Calculated properties

Task: estimate the r2SCAN+rVV10 result for CCTBA adsorbate on a pristine titanium(0001) surface (adsorbed as the whole molecule, 0.84 per square nanometre) (remark: partly dissociated, with a bond stretched by over 18%; may include a change of the slab's magnetic state; the slab's magnetism is unchecked; the slab's magnetism is probably much exaggerated; at best metastable, as a reacted form is lower in r2SCAN+rVV10).
Answer: substrate deformation energy E_def,sub 1.41 eV, ΔE_def of the adsorbate 14.92 eV, ΔE_int of the deformed adsorbate and slab -30.13 eV and non-local van der Waals contribution to the adsorption energy -1.34 eV

Task: estimate the DFT-r2SCAN result for the B_Si-Oᵢ complex in 4H-silicon carbide (space group P6₃mc) (4H polytype, charge -1, Cs symmetry, atom: the defect's B, with 1 O and 3 C as neighbours).
Answer: largest wavenumber from the one-atom partial Hessian (rest of the lattice frozen) 898 1/cm, middle principal Einstein frequency of the atom with the rest of the lattice held fixed 637 1/cm and Einstein wavenumber along the softest principal axis (all other atoms fixed) 633 1/cm

Task: estimate the RPBE//rev-vdW-DF2 result for the CHCHCHCHCCHCH* → CHCHCCHCCHCH* + H* step on the (001) face of Al/Cu-terminated η2-CuAl, indexed with b < c < a.
Answer: energy barrier for the surface reaction from the adsorbed initial state 1.04 eV

Q: What does DFT-r2SCAN give for a Ga atom (bonded to 4 O; 2.69 Å from the defect) at interstitial H (charge -1; as H on metal; nearest metals In at 1.8 Å, In at 2.0 Å, Ga at 2.7 Å, Ga at 2.9 Å and Ga at 3.0 Å) in amorphous indium-gallium oxide (1:2 In:Ga) (remark: not checked against measurements; a learned potential made the glass; usually not the lowest form at this charge; without the cell's charged background, about 0.2 eV higher per unit of positive charge; with the core hole its sign may differ)?
A: The initial-state Ga 1s core-level binding energy shift relative to the Ga average in the defect-free film is -0.19 eV and the initial-state Ga 1s core-level shift (CLS) from the same atom's binding energy in the pristine structure is -0.10 eV.

Q: What does DFT-HSE06 give for a N_B center in hexagonal boron nitride (at the measured lattice, charge -1, spin 1/2, about Cs symmetry, nucleus: B with 3 N at 1.45 to 1.48 Å, 2.5 Å from the atom with the most spin, mean of 2 alike) (remark: a lower, rearranged state exists)?
A: The ¹¹B quadrupolar coupling constant CQ is 3.39 MHz, the ηQ is 0.16, the atomic spin population (Voronoi partitioning) is 0.032 electrons, the s-orbital spin population in the atom's PAW sphere is 0.003 electrons and the site-projected net spin of p character (PAW sphere) is 0.018 electrons.

Task: estimate the HSE06 on r2SCAN geometries result for 3C-SiC (F-43m) containing 3.0×10²¹ cm⁻³ of substitutional Mg_C (6.25% of the C sublattice) (neutral impurities periodically arranged on sites of 3m symmetry, undoped crystal's r2SCAN cell dimensions, no spin-orbit interaction) (remark: not checked against measurements; another form is close in energy, and other methods may prefer it).
Answer: theoretical mean energy of the in-gap impurity band above the valence band maximum 1.65 eV, theoretical in-gap impurity band minimum (energy above the VBM) 1.36 eV, theoretical energy above the VBM of the top of the impurity band in the bandgap 1.98 eV, electron filling of the in-gap dopant band 100 %, projection of the in-gap impurity band onto the Mg atom 4 % and in-gap IB weight on the NN atoms of Mg 41 %

Task: estimate the DD-r2SCAN result for an As_O center in m-zirconia (O sublattice position coordinated by 3 Zr atoms, mean separation 2.09 Å, total spin magnetization 0 μB (charge state +7), 1 μB (charge state +6)) (remark: it has rearranged away from the named sites; one charge is never the lowest (negative U); an unsure charge correction; one vibration describes it poorly; such values missed their lab check).
Answer: Huang–Rhys factor for lattice relaxation after the charge-state change +6 → +7, evaluated in charge state +7 62, ħω_eff, charge state q = +7, along the +7/+6 configuration coordinate 35 meV, Huang–Rhys factor for lattice relaxation after the charge-state change +7 → +6, evaluated in charge state +6 69 and ħω_eff, charge state q = +6, along the +7/+6 configuration coordinate 29 meV

Task: estimate the DFT-PBEsol result for orthorhombic platinum silicide (PtSi) (space group Pnma) (structure type MnP, lattice parameters b < a < c, [010] tensile test under uniaxial stress conditions) (remark: the same calculation in r2SCAN missed its lab check; in r2SCAN the structure is unstable, or nearly so, even before it's strained; earlier instabilities weren't tested).
Answer: ideal tensile strength (first maximum of the true stress) 17.6 GPa

Q: What does DFT-r2SCAN give for the recoil ejection of AlF from the surface of initially clean Al(111) with 10.9 F atoms added per nm² (kick along the outward normal to the group AlF as a whole with ligands that it shared with its neighbours, which has 6 Al-Al and 1 F-Al bonds to the surface and whose Al lies 4.28 Å below the highest atom, 0.83 nm² cell at 0 K) (remark: this method missed its lab check on differences between elements' cohesive energies)?
A: The unrelaxed binding energy of AlF (cost of removal as a neutral unit, all atoms fixed) is 4.59 eV.

Q: What does PBE0-D3(BJ) give for the gas-phase reaction Mg(OMe)2 + H2O → Mg(OH)(OMe) + MeOH (remark: not checked against measurements)?
A: The reaction entropy at a temperature of 298 K and a pressure of 1 bar is 32 J/(mol K).

Q: What does r2SCAN ΔSCF give for an O atom (bonded to 1 Ta at 1.86 Å and 1 Al at 1.91 Å with an angle of 109°; bonded to the added Ta; 4.1 Å into the amorphous Al2O3 from the electrode's outer plane) at Ta on Al's site (2.4 Å into the amorphous Al2O3 from the electrode's outer plane) in a stack of TaN(001)/a-Al₂O₃/TaN(001) MIM structure with 4.8 added oxygen atoms per nm² (remark: atoms' shifts narrowly missed their lab check; one small model of the interface; the stack has a lower, rebuilt form)?
A: The O 1s CLS vs. the same atom with the defect absent is -0.21 eV.

Q: What does ωB97M-V/SMD//B3LYP-D4 give for the aqueous cleavage of the B-O bond of BF2-OSi(OH)3 (a cluster model of borosilicate glass) by HF with HCl (3 further explicit waters, etchant at 1 mol/L, its parts already together, associative path) (remark: this method missed its lab check; in ωB97M-V/SMD it lies below a neighboring minimum, so is no barrier from that side)?
A: The Gibbs free energy of the second transition state (H transfer) relative to the separated reactants at 25 °C is -31.1 kJ/mol.

Task: estimate the HISS result for a vacancy of As next to interstitial H in zinc-blende GaAs (space group F-43m) (net spin 0 μB at charge 0 and 1 μB at charge -1, in a metastable form at charge 0 and -1) (remark: one charge is never the lowest (negative U); such values missed their lab check).
Answer: structural relaxation energy of the q = 0 state from the atomic positions of the q = -1 state 0.45 eV, Huang–Rhys factor for lattice relaxation after the charge-state change -1 → 0, evaluated in charge state 0 34, ħω_eff, charge state q = 0, along the 0/-1 configuration coordinate 13 meV, ħω_eff, charge state q = -1, along the 0/-1 configuration coordinate 14 meV and full width at half maximum of the emission band at 0 K for hole capture at charge -1 0.16 eV

Q: What does DFT-r2SCAN give for ZnSe (F-43m) with Na on 3.12% of the Zn sites (6.9×10²⁰ cm⁻³) (periodic array of neutral dopants, at the undoped r2SCAN lattice, no spin-orbit coupling) (remark: not checked against measurements)?
A: The doped-to-undoped band velocity ratio at the Fermi surface, corrected for supercell band folding is 0.89, the unfolded-band spectral weight at kF is 84 %, the sodium admixture in the band at the Fermi energy is 0.3 % and the projected weight of the undoped band on the atom to be replaced, at the Fermi surface is 0.7 %.

Q: What does DFT-r2SCAN give for diffusion of interstitial Mo in gallium nitride (GaN) (path: the lowest for long-range travel within one plane, charge +3) (remark: a change of spin could lower the barrier; the supercell may bias an open shell's anisotropy; not checked against measurements)?
A: The lowest principal value of the migration dipole tensor, P_saddle − ⟨P_ground⟩ with the ground state averaged over its orientations (positive when it dilates the lattice) is 1.9 eV, the second-largest eigenvalue of the migration dipole tensor P_sad − ⟨Pgs⟩, ground state averaged over its orientations, positive sign for dilation is 2.8 eV and the maximum eigenvalue of the elastic dipole difference P_saddle − ⟨Pgs⟩, with ⟨ ⟩ the average over orientations (positive = expansive) is 8.4 eV.

Task: estimate the RPBE//r2SCAN+rVV10 result for the ligand transfer O* + SOF2 → O-SOF* + F*, which hands F to a top Si atom (originally bonded to 4 O) on a-SiO₂ with free OH at 1.4 per nm² (surface unit cell of 1.45 nm²) (remark: not checked against measurements; one patch of a glass that a learned potential made; the site is in a strained three-membered ring; the surface is metastable, as it has a lower form).
Answer: barrier height measured from the adsorbed state 1.37 eV, transition-state energy relative to the separated reactants 1.53 eV, reverse barrier 2.57 eV and Ea,overall (largest rise from any state to a later one) 1.53 eV

Task: estimate the RPBE on r2SCAN geometries result for La diffusing by the vacancy mechanism in hexagonal niobium disilicide (NbSi₂) (space group P6₂22) (substitutional on the Si site, paired with V_Si) (remark: not checked against measurements).
Answer: binding energy of the solute–vacancy pair (positive values mean binding) 2.59 eV

Q: What does PBEsol on r2SCAN+rVV10 geometries give for a polar Pca2_1 HfO₂(001) slab between the (110) faces of two tungsten electrodes shorted together (8 cation planes thick, bcc W strained to fit the film, abrupt single-domain model, polarization counted from cubic fluorite, with 1/2 O removed for each outermost cation at its top interface, at the top electrode) (remark: the same calculation in r2SCAN+rVV10 missed its lab check; includes any change in the interface's bonding)?
A: The change in electron barrier height on polarisation reversal (pointing away from the electrode minus towards it) is 0.32 eV.

Q: What does DFT-HSE06 give for F_O in a-Ga₂O₃ (O site originally coordinated by three Ga atoms at 1.79, 1.86 and 1.98 Å) (remark: a learned potential made the glass; not checked against measurements; one site in one model)?
A: The Fermi level, counted upwards from the conduction band minimum, at which the ion takes two electrons and parts into a neutral O vacancy and a distant ion (charge +1) is -0.41 eV.

Q: What does DFT-r2SCAN give for a Zn atom (bonded to 4 O; 3.44 Å from the defect) at interstitial H (charge -1; as H on metal; nearest metals Zn at 1.7 Å, Zn at 1.7 Å, Ga at 2.6 Å, Ga at 3.0 Å and Zn at 3.4 Å) in amorphous gallium-zinc oxide (1:1 Ga:Zn) (remark: not checked against measurements; a learned potential made the glass; the structure isn't a minimum in HSE06; usually not the lowest form at this charge; without the cell's charged background, about 0.2 eV higher per unit of positive charge; with the core hole its sign may differ)?
A: The initial-state Zn 1s core-level binding energy shift relative to the Zn average in the defect-free film is -0.08 eV and the initial-state Zn 1s core-level shift (CLS) from the same atom's binding energy in the pristine structure is 0.03 eV.

Q: What does r2SCAN+rVV10 give for a shorted metal-ferroelectric-metal structure of Pca2_1 Hf₀.₅Zr₀.₅O₂(001) with N-terminated HfN(111) as top and bottom electrodes (8 cation planes thick, ordered alloy, rock-salt HfN strained to fit the film, abrupt single-domain model, polarization counted from cubic fluorite, at the interface that the polarization points toward) (remark: not checked against measurements; the electrode is strained by up to 5.3%; an electrode reconstructed; the film reconstructed here)?
A: The interfacial O–Hf contact density (O in the film, Hf in the electrode) is 3.8 per nm², the closest O(film)···Hf(electrode) contact is 2.08 Å, the avg. contact length, film O to electrode Hf is 2.13 Å, the number of film-to-electrode Hf–Hf contacts, normalised by interface area is 6.3 per nm², the shortest Hf(film)–Hf(electrode) distance is 3.17 Å and the average Hf(film)–Hf(electrode) contact distance is 3.60 Å.

Task: estimate the HSE06+D3(BJ) result for a Se vacancy plus one F atom near the interface of amorphous Al₂O₃ on monolayer WSe₂ (1L-WSe₂ side of interface 1, defect-interface separation 1.6 Å) (remark: one site in one model; a metastable level; this method missed its lab check).
Answer: E(+1/0) − Ev, 1L-WSe₂ 0.80 eV

Task: estimate the DFT-r2SCAN result for the Hf_Si-Hf_Si complex in beta-silicon nitride (space group P6₃/m) (lowest-energy structure taken separately for each charge) (remark: not checked against measurements).
Answer: relaxation volume ΔV_rel of the 0 charge state 23.5 Å^3, dE_f/dε for biaxial strain in the (001) plane, tension positive, q = 0 -439 meV/%, dE_f/dε for uniaxial stress ∥ [100] (ε > 0 in tension, q = 0, min. over orientations) -173 meV/% and strain sensitivity of the defect formation energy under [100] uniaxial tensile stress, signed maximum over orientations (q = 0) -71 meV/%

Q: What does harmonic transition-state theory on rev-vdW-DF2 give for dissociation of adsorbed Si₃H₈ into adsorbed SiH₃SiH₂ and SiH₃ on the Si-terminated (112) surface of tetragonal MoSi₂ carrying 6.5 Br atoms per nm² (1.24 nm² surface supercell) (remark: this method missed its lab check on clean surfaces' barriers; the surface itself rearranges; the layer has a lower arrangement that the search missed; the barrier may be too high, as the path starts above the reactants' lowest state; the layer rearranges into a higher form than its reference, and a lower one may exist)?
A: The log10 k_fwd (s⁻¹) at 200 °C is -8.1, the log10 k_fwd (s⁻¹) at 300 °C is -4.8 and the log10 k_fwd (s⁻¹) at 400 °C is -2.5.

Q: What does r2SCAN with half a core hole give for an O atom (neighbours Ga at 1.84 Å (which has 4 O), Ga at 1.84 Å (4 O), Zn at 1.96 Å (4 O)) in amorphous gallium-zinc oxide (1:2 Ga:Zn) (sample 1, generated by quenching, no defect introduced, smeared by 1 eV, energy axis anchored to the peak position measured for ZnO) (remark: not checked against measurements; a learned potential made the glass)?
A: The O K-edge peak absorption cross section (single peak) is 1.38 Mb.

Task: estimate the ωB97M-V//ωB97X-D3(BJ) result for the abstraction reaction Pt(CH₃)₂(CO)₂ + CH₃ → Pt(CH₂)(CH₃)(CO)₂ + CH₄ in the gas phase.
Answer: κ_Eckart (highest TS, 100 °C) 11, κ_Eckart (highest TS, 200 °C) 3.9, κ_Eckart (highest TS, 300 °C) 2.5 and κ_Eckart (highest TS, 400 °C) 1.9

Q: What does HISS give for Mg on Ti's site in tetragonal SrTiO3 (space group I4/mcm) (net spin 1 μB at charge -1 and 0 μB at charge -2) (remark: one charge is never the lowest (negative U); depends on the cell's size; may include a distortion of the host itself; such barriers missed their lab check, and real ones can be far lower)?
A: The Eb,n (classical, CC diagram, q = -1 before capture) is 0.74 eV.

Q: What does rev-vdW-DF2 give for amidinate ligand loss from Al(CH₃CH(CH₂)CH₃)(Me-amd)* to give Al(CH₃CH(CH₂)CH₃)* and Me-amd* on Al/Ru-terminated RuAl(110) (Me-amd: N,N'-dimethylacetamidinate) (remark: this method puts whole depositions too far uphill)?
A: The energy change of the surface reaction, each species adsorbed on its own is 0.08 eV.

Task: estimate the one-shot HSE06 on r2SCAN+rVV10 orbitals and geometries result for a freestanding ZrO₂ membrane with (101) faces and 6 cation layers, derived from the tetragonal P42/nmc polymorph (indices referred to a 3.6 × 3.6 × 5.2 Å cell, clean surfaces, 1 Ba substituting for Zr and 1 O vacancy per 45 Å² surface cell, dopants in the top cation layer) (remark: not checked against measurements).
Answer: Ba solution energy with rock-salt BaO as the Ba source and monoclinic ZrO₂ as the sink -1.942 eV per Ba

Task: estimate the HSE06 (relaxed in HSE06) result for interstitial Cl in amorphous In-Ga-Zn oxide (In:Ga:Zn = 10:1:1) (at a site where it rests at charge -1 as a chloride ion, with Cl bonded to In at 2.64 Å, In at 2.72 Å, In at 2.94 Å, Fermi level at the conduction band minimum, against ½Cl2) (remark: a learned potential made the glass; not checked against measurements; one site in one model; includes a lasting rearrangement of the glass).
Answer: defect formation energy, q = -1 -0.70 eV

Task: estimate the LAK ΔSCF on r2SCAN geometries result for an O atom (neighbours Ga at 1.83 Å (which has 4 O), Ga at 1.88 Å (4 O), Ga at 1.92 Å (4 O); 2.42 Å from the defect) at an O vacancy (charge +2; the missing O was bonded to 3 Ga; nearest metals Ga at 2.2 Å, Ga at 2.6 Å, Ga at 2.9 Å, Ga at 3.1 Å and Ga at 3.1 Å) in amorphous In-Ga oxide (In:Ga = 1:5) (remark: not checked against measurements; a learned potential made the glass; without the cell's charged background, about 0.2 eV higher per unit of positive charge).
Answer: O 1s core-level binding energy shift relative to the O average in the defect-free film 1.35 eV

Q: What does optB88-vdW//rev-vdW-DF2 give for the reaction Co(CH2CHCH2)(CO)3* → Co(CH2CHCH)(CO)3* + H* on Co/Si-terminated CoSi(100) precovered with 15.4 H per nm² (1.56 nm² cell) (remark: the same calculation in rev-vdW-DF2 missed its lab check on clean surfaces' barriers)?
A: The TS energy vs. gas-phase reactant is 0.06 eV and the TS energy shift, covered minus clean surface, gas-referenced is 1.46 eV.